First-principles data

r²SCAN predicts that Y4SiCBi (Cmcm, No. 63) has an interband contribution to ε2 at 0.5 eV of 28, an interband contribution to ε2 at 0.75 eV of 21, an interband contribution to ε2 at 1 eV of 13, an interband contribution to ε2 at 1.25 eV of 11, an interband contribution to ε2 at 1.5 eV of 9.8 and an interband contribution to ε2 at 2 eV of 12. r²SCAN predicts that Hf4CuGaC2 (P-6m2, No. 187) has an interband contribution to ε2 at 3 eV of 11 and an interband contribution to ε2 at 5 eV of 7.9.